{"compound": "AuSbO", "space_group": "C2/c, no. 15", "method": "r2SCAN+rVV10", "E_form [eV per atom]": -0.52}
{"compound": "TiO2(CO2)", "space_group": "C2", "method": "r2SCAN+rVV10", "E_form [eV per atom]": -2.35}
{"compound": "CuAl3O5", "space_group": "P2_1/c, no. 14", "method": "r2SCAN", "E_form [eV per atom]": -2.82}
{"compound": "BaCo4N2", "space_group": "C2/m, no. 12", "method": "r2SCAN", "E_form [eV per atom]": -0.21}